DFT results

| crystal | system | theory | remark | net atomic charge on the attacked Zn (Bader) [e] | atoms-in-molecules (AIM) net charge of the leaving oxygen [e] | Bader charge of the molecule's attacking hydrogen [e] | net Bader charge on the transferring H [e] |
|---|---|---|---|---|---|---|---|
| amorphous phase of Zn₂SiO₄ | reaction Zn-O + H2 → Zn-H + H-O of one molecule with one Zn-O bond, at one 3.36 Å bond picked for a low transition state, with the attacked Zn bonded to 3 O, and the leaving O to 1 Si and 2 Zn at angles of 65°, 113° and 139° to the bond, at the transition state | r2SCAN+rVV10 | a learned potential made the glass; other bonds change too; reducing the cations instead may be far more favourable; the attacked bond doesn't fully break; a higher saddle may lie on the way | 1.25 | -1.41 | -0.34 | 0.41 |